## AuAg2Mg3Sc2 [P-4m2]
r²SCAN results
plasma frequency: 4.55 eV
rms Fermi velocity: 5.44 ×10⁵ m/s
resistivity times mean free path: 14.0 ×10⁻¹⁶ Ω m²
lowest plasma frequency: 4.02 eV
highest plasma frequency: 4.79 eV
resistivity times mean free path along best axis: 12.9 ×10⁻¹⁶ Ω m²